Crystal  Symmetry  System  Functional  Calculated bandgap energy [eV]
SrTi₃O₇  P2₁/m  uniaxial [100] strain of +2%  r²SCANh  3.74
ordered RhI₂.₅Br₀.₅  Cm  -  r²SCAN+rVV10  1.10
Hf₂ZrSnS₈  P2  -  HSE06+D3(BJ)  1.08
La₂NBi  P4/nmm  -  MS0  0.00